Compound	Space group	Theory	Shear elastic modulus [GPa]	Young's modulus [GPa]	Poisson's ratio	Crystallographic density Dx [g/cm^3]	Modulus of hydrostatic compression [GPa]	Universal elastic anisotropy index
Cr2Pt9Zn	P4/mmm	r2SCAN meta-GGA	90.9	242	0.33	18	237	0.30
Ni(O₂)F	#20	r²SCAN+U	45.5	118	0.29	4.58	91.2	4.2
La₃Co₂Si₂N₃	#139	r2SCAN meta-GGA	81.2	207	0.27	6.65	151	0.09
Zr2MoO4(PO4)2	Pbcn	r2SCAN meta-GGA	35.9	91.3	0.27	3.29	62.6	0.45